Simulation summary

Q: What does r2SCAN give for the (101̄0) face of NiAs-type aluminium arsenide (P6₃/mmc, hexagonal)?
A: The surface energy is 0.80 J/m2.

Q: What does r2SCAN give for the (001) face of Hf₃Cu₄Ga₄ (Immm, orthorhombic)?
A: The surface energy is 2.02 J/m2.

Task: estimate the r2SCAN result for the (011̄3) face of Li₄Ag₄In (P3̄m1, trigonal).
Answer: surface energy 0.73 J/m2

Q: What does r2SCAN give for the (010) face of Sr₂Bi₃ (Pnna, orthorhombic)?
A: The surface energy is 0.46 J/m2.

Q: What does r2SCAN give for the (015) face of Ni₇Pt₃ (Pmm2, orthorhombic)?
A: The surface energy is 1.85 J/m2.

Task: estimate the r²SCAN+rVV10 result for the (110) face of ordered MgSn₀.₅Si₀.₅P₂ (I4̄, tetragonal).
Answer: surface energy 0.96 J/m2

Task: estimate the r²SCAN+rVV10 result for the (101) face of Au₂TlBi₂ (P4/nmm, tetragonal) (remark: perhaps lowered by a distortion).
Answer: surface energy 0.45 J/m2

Q: What does r2SCAN give for the (112) face of Mn₅Sn₇ (I4mm, tetragonal)?
A: The surface energy is 0.72 J/m2.